| Crystal | Space group | Case | Theory | Remark | Result | expt. |
|---|---|---|---|---|---|---|
| Ni3Fe3CoMn | P-4m2 | - | DFT (r2SCAN) | - | density of states within about 0.4 eV of the Fermi level 0.781 states/eV per atom; spin polarisation near the Fermi level -59.38 %; largest spin moment on one atom 3.412 μB | - |
| Ti2PbSrO6 | Fm-3m | - | DFT (PBE) | doubtful | hole mass (harmonic mean over directions) 1.415 m_e | - |
| InSc3N4 | R-3m | (11-20) facet, slab thickness = 8.1 Å | PET-OMAD-S (machine-learned potential) | - | surface energy 2.54 J/m2 | - |
| NiTiSi2 | Pmmm | titanium-site tantalum, 12.5% Ta-doped, +1.5% (010) epitaxial strain ({110} in tetragonal indexing) | DFT (PBE) | - | density of states within about 0.4 eV of the Fermi level 0.509 states/eV per atom | - |
| Lu3ScGa2Al2O12 | R3 | - | DFT (PBE) | doubtful | hole mass (harmonic mean over directions) 3.139 m_e | - |
| RhPt | R-3m | (10-10) surface, 4.7 Å film | DFT (r2SCAN) | - | work function 5.34 eV | - |
| Bi4S3Te3 | Cm | (0 1 0) facet, slab thickness = 6.3 Å | DFT (PBEsol) | doubtful: the cell's symmetry or starting geometry may have kept it from a lower structure | electron affinity 4.32 eV | - |
| AlGa2In2P5 | R3m | (11-20) facet, slab thickness = 8.0 Å | DFT (PBE) | - | mean distance to the nearest neighbour 2.412 Å; distance between the film's outermost nuclei 6.946 Å; shortest distance between two atoms 2.338 Å | - |
| SnCdSb2 | R3m | - | DFT (PBE) | - | density of states within about 0.4 eV of the Fermi level 0.261 states/eV per atom | - |
| AlSc5N6 | C2/m | (1 0 0) facet, slab thickness = 20.1 Å | DFT-LDA | - | electron affinity 3.75 eV | - |
| MgGaInO4 | R3m | (11-20) facet, slab thickness = 6.7 Å | DFT (r2SCAN) | doubtful: it includes the strain energy of another functional's geometry | surface energy 1.32 J/m2 | - |
| zinc-blende SnC | - | (1 1 0) facet, film thickness: 7.2 Å, termination: H | DFT (r2SCAN) | - | distance between the film's outermost nuclei other than H 5.348 Å; shortest distance between two atoms other than H 2.164 Å | - |
| MoReS3Te | P3m1 | Sb substituting for Te, 1 in 4 | rev-vdW-DF2 | doubtful: it includes the strain energy of another functional's geometry | substitution energy -0.23 eV | - |
| alpha-Ga2O3 | R-3c | (0001) surface, 9.0 Å film | DFT (r2SCAN) | - | surface energy 1.27 J/m2 | - |
| CuIr | P4/mmm | (1 1 0) facet, slab thickness = 15.0 Å | DFT (PBE) | - | density of states within about 0.2 eV of the Fermi level 1.602 states/eV per atom | - |
| Cd4TeSe3 | P-43m | - | bond-order (force field) | - | shear modulus (Hill average) 16.27 GPa; Young's modulus (Hill average) 43.19 GPa; energy of mixing from CdTe and CdSe in the F-43m structure 4.682 meV/atom; Poisson's ratio (Hill average) 0.328; longitudinal speed of sound in a polycrystal 3.304 km/s; transverse speed of sound in a polycrystal 1.673 km/s | - |
| MnCrB8 | C2/m | (1 0 0) facet, slab thickness = 10.8 Å | DFT (PBE) | - | surface energy 3.73 J/m2 | - |
| FeB-type YNi | Pnma | (001) surface, 5.4 Å film | DFT (PBE) | doubtful: it includes the strain energy of another functional's geometry | surface energy 1.25 J/m2 | - |
| Ga4AlAs5 | R3m | (11-20) surface, 6.1 Å film | DFT (PBE) | - | surface energy 0.63 J/m2 | - |
| Pt2TiZrSi2 | Pmn2_1 | - | PET-OMat-S (machine-learned potential) | without LO-TO splitting | highest zone-center phonon frequency 404 cm-1 | - |
| diamond cubic Si | Fd-3m | neutral Cu interstitial, 32-atom cell | WC | doubtful | net spin moment of the cell 0.000 μB; largest spin moment on one atom 0.000 μB | - |
| zinc-blende SiGe | F-43m | (1 1 0) facet, film thickness: 4.0 Å, termination: H | revTPSS | - | ionization energy 5.10 eV | - |
| rutile TiO2 | P42/mnm | (110) surface, 12.9 Å film | DFT (PBE) | - | electron affinity 5.37 eV | TiO2 (rutile, P42/mnm): electron affinity 4 eV (single crystal, vacuum-reduced n-type, derived using Au work function 4.9 eV, Au Schottky barrier height) |
| Mo3WTe2S6 | Pm | - | PW91 | doubtful | mean electron effective mass 0.65 m_e | - |